According to DFT-PBEsol, FeSbO4 in Cmmm (remark: doubtful: it relaxed to a cell whose proportions differ from the given one's by over 8%) has a mean density of states in a window of roughly ±0.4 eV centred on EF of 0.390 states/eV per atom, a spin polarisation in the vicinity of the Fermi level of -45.94 %, a maximum zone-centre vibrational frequency of the computational cell of 668.8 cm-1 and a max. atomic spin moment ms of 3.633 μ_B. According to rVV10, Pt5S3Se5Te2 in P3m1 (at 6 GPa) has a mean density of states in a window of roughly ±0.4 eV centred on EF of 0.305 states/eV per atom. According to v2-sregTM, MoSe8Sn2W in P3m1 (on the lattice of Sn2WMoS8) has a mean density of states in a window of roughly ±0.4 eV centred on EF of 0.256 states/eV per atom. At the optB88-vdW level, N6NbTiZr4 in P4mm shows a mean density of states in a window of roughly ±0.4 eV centred on EF of 0.384 states/eV per atom.